First-principles data

Within r2SCAN with spin–orbit coupling, electrons in RbAu(SeO4)2 (space group C2/m) is found to have a Seebeck coefficient at 600 K and a carrier concentration of 1e+18 cm⁻³ of -756 uV/K, a Seebeck coefficient at 600 K and a carrier concentration of 1e+19 cm⁻³ of -557 uV/K, a Seebeck coefficient at 600 K and a carrier concentration of 1e+20 cm⁻³ of -358 uV/K and a Seebeck coefficient at 600 K and a carrier concentration of 1e+21 cm⁻³ of -152 uV/K.

Holes in CN (space group No. 58) was studied in r2SCAN with spin–orbit coupling, where its Seebeck coefficient at 600 K and a carrier concentration of 1e+18 cm⁻³ equals 538 uV/K, its Seebeck coefficient at 600 K and a carrier concentration of 1e+19 cm⁻³ equals 341 uV/K, its Seebeck coefficient at 600 K and a carrier concentration of 1e+20 cm⁻³ equals 157 uV/K and its Seebeck coefficient at 600 K and a carrier concentration of 1e+21 cm⁻³ equals 42 uV/K.

Within r2SCAN with spin–orbit coupling, holes in TiGeO$_4$ (space group No. 65) is found to have a Seebeck coefficient at 600 K and a carrier concentration of 1e+18 cm⁻³ of 654 uV/K, a Seebeck coefficient at 600 K and a carrier concentration of 1e+19 cm⁻³ of 456 uV/K, a Seebeck coefficient at 600 K and a carrier concentration of 1e+20 cm⁻³ of 263 uV/K and a Seebeck coefficient at 600 K and a carrier concentration of 1e+21 cm⁻³ of 100 uV/K.

Within r2SCAN with spin–orbit coupling, electrons in strontium tantalum nitride Sr$_2$TaN$_3$ (space group No. 36) is found to have a Seebeck coefficient at 600 K and a carrier concentration of 1e+18 cm⁻³ of -513 uV/K, a Seebeck coefficient at 600 K and a carrier concentration of 1e+19 cm⁻³ of -318 uV/K, a Seebeck coefficient at 600 K and a carrier concentration of 1e+20 cm⁻³ of -148 uV/K and a Seebeck coefficient at 600 K and a carrier concentration of 1e+21 cm⁻³ of -89 uV/K.

Within r2SCAN with spin–orbit coupling, electrons in In$_2$ZnGeN$_4$ (space group No. 121) (remark: The undoped crystal's own electrons and holes change the coefficient by 10 μV/K or more up to 10¹⁸ per cm³ at 900 K, and the second set's often at heavier doping and lower temperature too. Those values hang on the gap, and on giving electrons and holes the same relaxation time. r2SCAN usually makes a gap too narrow. HSE06 gives these bands a gap of 1.54 eV) is found to have a Seebeck coefficient at 600 K and a carrier concentration of 1e+18 cm⁻³ of -292 uV/K and a Seebeck coefficient at 600 K and a carrier concentration of 1e+19 cm⁻³ of -126 uV/K.

Electrons in zinc indium gallium selenide ZnInGaSe$_4$ (space group No. 82) was studied in r2SCAN with spin–orbit coupling, where its Seebeck coefficient at 600 K and a carrier concentration of 1e+18 cm⁻³ equals -348 uV/K, its Seebeck coefficient at 600 K and a carrier concentration of 1e+19 cm⁻³ equals -166 uV/K and its Seebeck coefficient at 600 K and a carrier concentration of 1e+20 cm⁻³ equals -53 uV/K.

Within HSE06 with spin–orbit coupling, holes in C$_{12}$H$_{10}$Cl$_2$HgN$_2$O$_4$ (space group No. 2) is found to have a Seebeck coefficient at 600 K and a carrier concentration of 1e+18 cm⁻³ of 678 uV/K, a Seebeck coefficient at 600 K and a carrier concentration of 1e+19 cm⁻³ of 479 uV/K, a Seebeck coefficient at 600 K and a carrier concentration of 1e+20 cm⁻³ of 279 uV/K and a Seebeck coefficient at 600 K and a carrier concentration of 1e+21 cm⁻³ of 76 uV/K.

Holes in Na3SmBr6 (space group R-3) was studied in HSE06, where its Seebeck coefficient at 600 K and a carrier concentration of 1e+18 cm⁻³ equals 809 uV/K, its Seebeck coefficient at 600 K and a carrier concentration of 1e+19 cm⁻³ equals 611 uV/K, its Seebeck coefficient at 600 K and a carrier concentration of 1e+20 cm⁻³ equals 412 uV/K and its Seebeck coefficient at 600 K and a carrier concentration of 1e+21 cm⁻³ equals 217 uV/K.

Electrons in ZrO2 (space group P42/nmc) was studied in r2SCAN with spin–orbit coupling, where its Seebeck coefficient at 600 K and a carrier concentration of 1e+18 cm⁻³ equals -588 uV/K, its Seebeck coefficient at 600 K and a carrier concentration of 1e+19 cm⁻³ equals -391 uV/K, its Seebeck coefficient at 600 K and a carrier concentration of 1e+20 cm⁻³ equals -205 uV/K and its Seebeck coefficient at 600 K and a carrier concentration of 1e+21 cm⁻³ equals -103 uV/K.

Within HSE06 with spin–orbit coupling, electrons in orthorhombic rubidium perchlorate is found to have a Seebeck coefficient at 600 K and a carrier concentration of 1e+18 cm⁻³ of -504 uV/K, a Seebeck coefficient at 600 K and a carrier concentration of 1e+19 cm⁻³ of -308 uV/K and a Seebeck coefficient at 600 K and a carrier concentration of 1e+20 cm⁻³ of -130 uV/K.

Electrons in LiP (lithium monophosphide) (space group No. 14) was studied in HSE06 with spin–orbit coupling, where its Seebeck coefficient at 600 K and a carrier concentration of 1e+18 cm⁻³ equals -548 uV/K, its Seebeck coefficient at 600 K and a carrier concentration of 1e+19 cm⁻³ equals -353 uV/K, its Seebeck coefficient at 600 K and a carrier concentration of 1e+20 cm⁻³ equals -183 uV/K and its Seebeck coefficient at 600 K and a carrier concentration of 1e+21 cm⁻³ equals -92 uV/K.

Within HSE06 with spin–orbit coupling, electrons in Sr$_2$Sb$_2$O$_2$Se$_3$ (space group No. 12) is found to have a Seebeck coefficient at 600 K and a carrier concentration of 1e+18 cm⁻³ of -587 uV/K, a Seebeck coefficient at 600 K and a carrier concentration of 1e+19 cm⁻³ of -391 uV/K, a Seebeck coefficient at 600 K and a carrier concentration of 1e+20 cm⁻³ of -207 uV/K and a Seebeck coefficient at 600 K and a carrier concentration of 1e+21 cm⁻³ of -72 uV/K.